Calculated properties

rhombohedral Cd₇S₅Te₂ (R3m), neutral V_Cd (site 2 of 7), 42-atom host supercell, chemical potentials taken from the elemental phases | PBE+D3(BJ) (remark: doubtful: it includes the strain energy of another functional's geometry) | formation enthalpy: 2.42 eV